First-principles data

- Mg4BeZnS4Se2 (Amm2): r²SCAN (remark: doubtful) hole mass (harmonic mean over directions) 0.589 m_e
- NaSrAs (F-43m): PBEsol (remark: doubtful) hole mass (harmonic mean over directions) 1.121 m_e